The etch step (*N)2(*NH)SiCl + HCl(g) → (*N)(*NH)SiCl2 + *NH (HCl breaking the Si-N back bond (to *N)) on (0001) surface of β-Si3N4 terminated by NH2 (6.0 nm⁻²) and NH (6.0 nm⁻²) (1.50 nm² cell) was studied in r²SCAN+rVV10 (remark: not checked against measurements; a proton is already shared or passed in the adsorbed state), where its initial-state adsorption energy Ead (negative for binding) equals -1.11 eV.
Within HSE06-D3(BJ)//r²SCAN+rVV10, the reaction O-Pd(acac)* + N2H4 → O-Pd(NHNH2)* + Hacac (co-reactant's ligand exchange; following O-H* + Pd(acac)2 → O-Pd(acac)* + Hacac; the grafted Pd is bonded to one O and one OH of the surface) on α-cristobalite SiO2(101) slab with 4.9 single Si–OH groups per square nanometer of surface (1.63 nm² cell) (remark: not checked against measurements; includes a rearrangement of the surface) is found to have a reactant Ead (negative for exothermic adsorption) of -1.72 eV.